Within RPBE on r²SCAN+rVV10 geometries, a shorted capacitor of polar (Pca21) Hf0.5Zr0.5O2 (001) between Ti-ended TiN(111) electrodes (8 cation planes thick, ordered alloy, rock-salt TiN strained to fit the film, abrupt single-domain model, polarization counted from cubic fluorite, polarized from bottom to top, with one O vacancy in the outermost layer at the bottom interface, one per 79 Å², neutral cell) (remark: not checked against measurements; the film became distorted at an interface) is found to have an uncorrected vacancy formation energy referenced to O₂ at 0 K of 5.00 eV.